First-principles data

compound & space group & case & functional & remark & result \\
\hline
PtHfS₂Se₂ & Pm & neutral v_Hf defect, calculated in a cell of 24 atoms & r2SCAN+D3(BJ) & - & average displacement of first-nearest-neighbor atoms away from the defect site -0.015 Å; maximum host-atom displacement Δr_max 0.328 Å \\
B2 CoAl & Pm-3m & Ni substituting for Co, 6.25% Ni & DFT (PBEsol) & doubtful & DOS within ~0.4 eV of EF 0.475 states/eV per atom \\
RuIrW2O10 & Cm & - & PET-OMat-S (machine-learned potential) & - & K0 187 GPa \\
Sc₃NSe₃ & P-62m & C_N defect, 25% C doping & DFT (PBEsol) & - & DOS within ~0.4 eV of EF 0.173 states/eV per atom \\
HgS & - & (110) thin film, around 10 Å in thickness & HSE06@PBE & - & valence band maximum below the vacuum level 6.08 eV \\
ordered ZnS₀.₈Se₀.₂ & R3m & - & PET-MAD-S 1.6 (machine-learned potential) & - & G_Hill 33.33 GPa; aggregate Young's modulus Y (VRH) 86.62 GPa; c11 124.2 GPa; c12 49.41 GPa; c13 41.45 GPa; c33 134.3 GPa \\
AlGa₂PAs₂(010) surface & Imm2 & 5.9-Å-thick slab & DFT-LDA & doubtful: it includes the strain energy of another functional's geometry & γ_surf 0.88 J m⁻² \\
NiPdGe₂(100) surface & Pmn2₁ & 3.6-Å-thick slab & PET-OMat-S (machine-learned potential) & - & γ_surf 0.92 J m⁻² \\
ordered Mg₀.₂₅Zn₀.₇₅O & P3m1 & neutral v_Mg defect (site 2 of 2), calculated in a cell of 48 atoms & DFT (PBEsol) & - & average displacement of first-nearest-neighbor atoms away from the defect site 0.287 Å; maximum host-atom displacement Δr_max 0.577 Å \\
Ta2Nb3N5 & C2 & (100) surface, 20.7 Å film & TPSS & - & calculated band gap 0.00 eV \\
half-Heusler NiTiSi & - & - & SevenNet-l3i5 (machine-learned potential) & - & K0 189 GPa \\
ordered Al₀.₂₅Ga₀.₇₅P & P-43m & - & PET-MAD-S 1.6 (machine-learned potential) & - & volume 20.3 Å³/atom \\